Calculated properties

rev-vdW-DF2 gives trigonal Hf6CN2(11-20) (#162) (film thickness 11.1 Å) (remark: doubtful: it includes the strain energy of another functional's geometry) a surface energy of 2.76 J/m2. r2SCAN gives monoclinic ordered InP0.6As0.4(100) (#5) (film thickness 9.4 Å) a surface energy of 0.92 J/m2. optB88-vdW predicts that tetragonal ordered Ba0.75Ca0.25(110) (#123) (film thickness 13.5 Å) (remark: doubtful: it includes the strain energy of another functional's geometry) has a surface energy of 0.39 J/m2. r2SCAN gives tetragonal ordered Ga0.2Al0.8N(110) (#87) (film thickness 4.6 Å) a surface energy of 2.66 J/m2. r2SCAN gives tetragonal Zr4NiGa(100) (#97) (film thickness 6.7 Å) a surface energy of 1.93 J/m2. r2SCAN predicts that tetragonal VNbO4(100) (#113) (film thickness 9.4 Å) has a surface energy of 1.12 J/m2. TM predicts that the (11-20) surface of Ni2AgCuIn2 (P3m1) (4.3 Å film) (remark: doubtful: it includes the strain energy of another functional's geometry) has a surface energy of 1.34 J/m2. HSE06 gives monoclinic Ag2B2SSe3(100) (#5) (film thickness 9.0 Å) a surface energy of 0.41 J/m2.